{"compound": "MoRu2Co", "space_group": "#187", "method": "HSE06", "density of states within about 0.2 eV of the Fermi level [states/eV per atom]": 0.730, "spin polarisation near the Fermi level [%]": -39.87}
{"compound": "(010)-oriented magnesium cyanamide surface", "space_group": "#62", "system": "6.5 Å thin film", "method": "r2SCAN", "electron affinity [eV]": 1.55}
{"compound": "Ta4CdRh11", "space_group": "#38", "system": "pair in the close arrangement", "method": "r2SCAN", "shortest distance between the two Cd atoms [Å]": 2.785}
{"compound": "Sc4SnBiN2", "space_group": "#187", "system": "O-for-N substitution, 1 out of 8", "method": "PBEsol", "density of states within about 0.4 eV of the Fermi level [states/eV per atom]": 0.442}
{"compound": "(10-10)-oriented Li4BaBi2 surface", "space_group": "#166", "system": "4.2 Å thin film", "method": "HSE06", "remark": "doubtful: it includes the strain energy of another functional's geometry", "surface energy [J/m2]": 0.60}
{"compound": "Pd5AgSn3", "space_group": "P63/mcm", "system": "(11-20) surface, 7.9 Å film", "method": "LDA", "density of states within about 0.2 eV of the Fermi level [states/eV per atom]": 0.511}
{"compound": "copper germanium sulfide", "space_group": "#44", "method": "TM", "remark": "doubtful: the average over energy may be far from the value at the Fermi level itself, and can even change the other way", "density of states within about 0.4 eV of the Fermi level [states/eV per atom]": 0.123}
{"compound": "(100)-oriented Nb4Ru surface", "space_group": "#12", "system": "12.9 Å thin film", "method": "HSE03+SOC", "work function [eV]": 3.45}